With MACE-MPA-0 (machine-learned potential), we obtain for tetragonal Cu<sub>2</sub>SrSi<sub>2</sub> in I4/mmm, No. 139 (pressurized to 16 GPa) a volume of 15.3 Å³ per atom.
Calculations on monoclinic Zn<sub>4</sub>IrMn in C2/m, No. 12 with PBEsol+DMFT yield a calculated energy band gap of 0.00 eV.
With TASK, we obtain for monoclinic Pd<sub>2</sub>BaS<sub>4</sub> in P2<sub>1</sub>/m, No. 11 ((001) in-plane biaxial strain of +0.8%) a calculated lowest direct bandgap of 1.516 eV.
With DFT-LDA, we obtain for Co5Al in P-62m a density of states within about 0.2 eV of the Fermi energy of 1.302 states/eV per atom, a spin polarisation near the Fermi level of -59.07 %, a largest local magnetic moment (spin contribution) of 1.326 μB, an E<sub>MAE</sub> (easy axis > 0) of -0.001 meV atom⁻¹, a K<sub>u</sub> of -0.020 MJ/m³ and an element-resolved orbital moment for the most magnetic element of 0.070 μB.
With GFN1-xTB (tight binding), we obtain for orthorhombic ScGa<sub>5</sub>N<sub>6</sub> in Pmm2, No. 25 (remark: without LO-TO splitting) a highest phonon wavenumber at q = 0 (without LO–TO splitting) of 577 cm⁻¹.
Calculations on rhombohedral MoZrHfSe<sub>6</sub> in R3, No. 146 with TASK yield a density of states within about 0.2 eV of the Fermi energy of 0.344 states/eV per atom, a spin polarisation near the Fermi level of 95.85 % and a largest local magnetic moment (spin contribution) of 2.022 μB.
With GGA-PBEsol, we obtain for wurtzite LiBr a lattice parameter a of 4.138 angstrom, a cell parameter along the c axis of 6.610 angstrom, a calculated density of 2.943 g/cm3, an average nearest-neighbor distance ⟨d<sub>NN</sub>⟩ of 2.514 angstrom and a shortest distance between lithium and a neighbouring atom of 2.514 angstrom. As measured, LiBr (rock-salt, Fm-3m) has a density of 3.46 g/cm³.
Calculations on orthorhombic W<sub>2</sub>NbHfSi<sub>2</sub> in Amm2, No. 38 with HSE yield a density of states within about 0.2 eV of the Fermi energy of 0.334 states/eV per atom.
Calculations on ReTe2Cl12 in P-1 (+1.2% uniaxial strain along [001]) with r2SCAN+rVV10 yield a largest local magnetic moment (spin contribution) of 2.395 μB, an E<sub>strained</sub> − E<sub>unstrained</sub> of 0.133 meV atom⁻¹ and a longitudinal stress in uniaxial tension (+) or compression (−) of 0.258 GPa.
Calculations on orthorhombic Al<sub>2</sub>Ga<sub>3</sub>AsNP<sub>3</sub> in C222<sub>1</sub>, No. 20 ((001) in-plane biaxial strain of +1%) with PET-MAD-S 1.6 (machine-learned potential) yield a volume of 18.6 Å³ per atom.
With GGA-PBEsol, we obtain for double perovskite WCdBa<sub>2</sub>O<sub>6</sub> in Fm-3m, No. 225 a lowest ω<sub>opt</sub>(Γ) (< 0 if imaginary) of -106.0 cm⁻¹.
Calculations on NiCuAl4 in P3m1 with PET-OMat-S (machine-learned potential) yield an elastic constant C<sub>44</sub> of 43.80 GPa, a Poisson's ratio ν<sub>H</sub> in the Hill approximation of 0.332, a polycrystalline longitudinal sound velocity of 5.952 km/s, a transverse elastic wave velocity in the polycrystal of 2.986 km/s and a Debye temperature Θ<sub>D</sub> from the average sound velocity of 412.1 K.
Calculations on tetragonal ZnCu<sub>2</sub>Sc in P4/mmm, No. 123 (67% unlike-species pairs, P4/mmm ordering) with GGA-PBEsol yield a density of states within about 0.4 eV of the Fermi energy of 0.689 states/eV per atom and an energy relative to the Fm-3m ordering of 159.6 meV atom⁻¹.
With HSE, we obtain for LiNbWO6 in P-421m a calculated lowest direct bandgap of 3.999 eV and an optical transition energy (median) of 8.221 eV.
Calculations on Rb2TeCl4Br2 in I4/mmm with HSE yield a calculated density of 3.300 g/cm3, an average nearest-neighbor distance ⟨d<sub>NN</sub>⟩ of 2.842 angstrom, a lattice parameter a of 7.519 angstrom, a cell parameter along the c axis of 10.68 angstrom and an average of the 6 shortest interatomic distances from the Te site of 2.588 angstrom.
With PBEsol+DMFT, we obtain for CoPtCu5 in R3m (+2.4% biaxial strain in the (0001) plane) a max. long-lived d moment (PM state) of 1.334 μB, a largest unscreened (instantaneous) d-shell local moment of 1.786 μB and a mass enhancement m*/m of 3.396.